Formula  Symmetry  Case  Method  Remark  Result
tetragonal Cr₄V₅  I4/mmm  -  MACE-MPA-0 (machine-learned potential)  -  ΔEf -0.1 eV atom⁻¹
trigonal PdPt₂Se₆  P3̄1m  -  r2SCAN+D3(BJ)  -  unit cell dimension a 6.487 Å; unit-cell edge length c 5.012 Å; calculated density 8.822 g/cm3; mean nearest-neighbor separation 2.514 Å; avg. interlayer spacing 5.012 Å
orthorhombic ordered Cd₀.₂₅Zn₀.₇₅S₀.₂₅Te₀.₇₅  Pmm2  neutral vacancy on the Cd sublattice, 32-atom cell, chemical potentials of the pure elements  GGA-PBEsol  -  ΔEf 2.0 eV
orthorhombic Mn₂YPN  Cmcm  -  PET-OMat-S (machine-learned potential)  -  lowest zone-center optical phonon frequency (negative if imaginary) 143.5 cm⁻¹
rhombohedral Zn₂Cu₂PdTi₂  R3̄m  neutral Zn on the Pd site, 28-atom cell, chemical potentials of the pure elements  GGA-PBEsol  -  ΔEf 0.7 eV
In3GaP4  I-42m  (100) surface, 11.5 Å film  GGA-PBEsol  -  valence band maximum below the vacuum level 5.3 eV
hexagonal Ag₃Ca₃AsSb₂(101̄0) surface  P6̄2m  6.3 Å thick  r²SCAN  -  surface formation energy 0.9 J/m2
tetragonal In₂Pd  I4/mcm  -  HSE  -  density of states N(E) averaged over approximately EF ± 0.4 eV 0.344 states/eV per atom
trigonal Ca₂H₃Br(112̄0) surface  P3̄m1  11.6 Å thick  r²SCAN  -  surface formation energy 0.6 J/m2
delafossite AgInO2  R-3m  Sb substituting for Ag, 1 in 7  r²SCAN  -  total spin magnetic moment of the cell 2 μ_B
Yb5Ag3  Fmmm  neutral N interstitial, 32-atom cell  HSE  -  density of states N(E) averaged over approximately EF ± 0.4 eV 0.481 states/eV per atom
ScSe2  -  neutral Se vacancy (4-fold site) in a sheet, 36-atom cell  r²SCAN  -  valence band maximum below the vacuum level 6.2 eV
cubic IrRuZrSc(110) surface  F4̄3m  6.8 Å thick  HSE  -  work function Φ 4.2 eV
monoclinic InZnAgSe₃(010) surface  Cm  4.1 Å thick  BEEF-vdW  -  EA 4.2 eV
trigonal Mo₂W₄Ta₃  P3̄m1  -  HSE  doubtful: it includes the strain energy of another functional's geometry  ΔEf -0.1 eV atom⁻¹
orthorhombic Al₆Ir₃Co₃Ta₄  Fmm2  -  PET-OMat-S (machine-learned potential)  -  transverse sound velocity vt of the polycrystalline aggregate 2.141 km/s; elastic Debye temperature θD 293.7 K
TaMnRuGa  F-43m  -  r²SCAN  -  magnetic moment 0.2 μB per atom
rock-salt PbTe  Fm3̄m  Ti-for-Pb substitution, 1/16 substitution  DD-RSH-CAM  -  total spin magnetic moment of the cell 2 μ_B; maximum local spin moment 1.632 μ_B
monoclinic PbLi₂Rb₂O₄(010) surface  C2/m  6.9 Å thick  HSE  -  calculated energy gap 2.1 eV
Al₇Ga₂W₂  -  slab cut parallel to the (010) plane, thickness t ≈ 12 Å (ordered-cell indices)  HSE  -  work function Φ 4.0 eV
rhombohedral W₃Ta₄  R3̄m  -  HISS  -  density of states N(E) averaged over approximately EF ± 0.4 eV 0.673 states/eV per atom
hexagonal AlCo₄La  P6̄m2  -  WC  -  density of states N(E) averaged over approximately EF ± 0.4 eV 1.179 states/eV per atom; spin polarization ratio near the Fermi energy -54.61 %; maximum local spin moment 1.343 μ_B
orthorhombic Nb₂Ta  Cmmm  neutral Ta on the Nb site (next to 8 Nb), periodic cell with 24 atoms  GGA-PBEsol  -  density of states N(E) averaged over approximately EF ± 0.4 eV 1.355 states/eV per atom
orthorhombic Au₂SrSiSe₄(010) surface  I222  11.6 Å thick  r²SCAN  -  valence band maximum below the vacuum level 5.4 eV
trigonal HfTiCrN₃(112̄0) surface  P3m1  9.2 Å thick  r²SCAN  not the ground state  magnetic moment 0.4 μB per atom
monoclinic Al₄Cu₄WTa₃  Cm  -  GGA-PBEsol  -  density of states N(E) averaged over approximately EF ± 0.4 eV 0.425 states/eV per atom; arithmetic mean of the Voigt and Reuss shear moduli 114.7 GPa; isotropic Young's modulus in the Voigt–Reuss–Hill (VRH) scheme 286.7 GPa; Poisson's ratio (Voigt–Reuss–Hill average) 0.250
MgHN  Ama2  C substituting for N, 1 in 16  LDA  -  calculated largest eigenvalue gap in the neighborhood of the Fermi level 1.794 eV; calculated energy gap between occupied and unoccupied states 0.179 eV
orthorhombic CdCa₂PAs  Cmc2₁  -  r²SCAN  -  bulk modulus B0 51 GPa
tetragonal ZnFe₂MnN  P4/mmm  neutral Mn on the Zn site, 30-atom cell, chemical potentials of the pure elements  MACE-MPA-0 (machine-learned potential)  -  ΔEf 0.6 eV
ScPd7As2  I4/mmm  (100) surface, 8.0 Å film  HSE  -  calculated energy gap 0.0 eV
tetragonal B₂NP(100) surface  P4̄m2  7.2 Å thick  HISS  -  calculated energy gap 1.4 eV
monoclinic TeO₃  C2/m  nanosheet, 2-layer stack  HSE06+D3  -  valence band maximum below the vacuum level 10.5 eV